## ScGe3N5 (P21/m, No. 11)
r²SCAN results
average volume per atom: 12.2 Å³ per atom

## Cr2CuAs2 (chromium copper arsenide) (Cmcm, No. 63)
r²SCAN+rVV10 results
average volume per atom: 15.3 Å³ per atom

## Ti4In3B2 (titanium indium boride) (P-6m2, No. 187)
r²SCAN results
average volume per atom: 16.0 Å³ per atom

## LiFe2NbO6 (lithium iron niobium oxide) (Pbcn, No. 60)
r²SCAN results
average volume per atom: 11.1 Å³ per atom

## Y2VTe5 (yttrium vanadium telluride) (C2/m, No. 12)
r²SCAN+rVV10 results
average volume per atom: 28.3 Å³ per atom

## intermetallic Re2Ru3Os2Ir5 (Pm, No. 6)
r²SCAN results
average volume per atom: 14.0 Å³ per atom

## WSi3 (tungsten silicide) (Pm-3n, No. 223)
r²SCAN results
average volume per atom: 13.7 Å³ per atom

## CmPS3 (Pna21, No. 33)
r²SCAN+rVV10 results
average volume per atom: 21.3 Å³ per atom

## RbCr2OsO6 (rubidium chromium osmium oxide) (P6322, No. 182)
r²SCAN+U results
average volume per atom: 15.6 Å³ per atom

## NiZrN2 (nickel zirconium nitride) (P4/mmm, No. 123)
r²SCAN results
average volume per atom: 10.8 Å³ per atom

## ThVO4 (thorium vanadium oxide) (I41/amd, No. 141)
r²SCANh results
average volume per atom: 14.5 Å³ per atom

## intermetallic SrLa (I-4m2, No. 119)
r²SCAN results
average volume per atom: 46.3 Å³ per atom